Computed values

formula, space group, system, method, result
Ba2OsH6, Fm-3m, -, DFT (PBE), density 5.93 g/cm³; energy above competing phases -189 meV/atom; cohesive energy 3.40 eV/atom
La3Co2Si2N3, I4/mmm, -, r2SCAN meta-GGA, energy of formation -1.21 eV/atom
HgSnF6, R-3, -, r2SCAN meta-GGA, net moment 0.00 μB/atom
Zr4Al3, P6/mmm, -, r2SCAN meta-GGA, volume 19.8 Å³/atom
MnVO4, I41md, transition: Curie, "r2SCAN+U fit to orders, mean field", mean-field Curie temperature by the fit to orders 330 K
NaLa2Cu3P3, P63/mmc, -, r2SCAN meta-GGA, volume 19.4 Å³/atom
Ba6V2W2O17, R-3m, -, HSE06 hybrid DFT, calculated band gap 4.89 eV
Na4Bi2HgO8, P2/m, -, r2SCAN meta-GGA, volume 14.8 Å³/atom